Compound & Space group & Functional & Remark & Average volume per atom [A^3/atom] \\
\hline
SnCaS$_2$ & P4/mmm & DFT-LDA & doubtful: the k-mesh, or the interpolation on it, may be too coarse & 22.7 \\
TlGaCl2F4 & C2/m & r2SCAN meta-GGA & - & 16.5 \\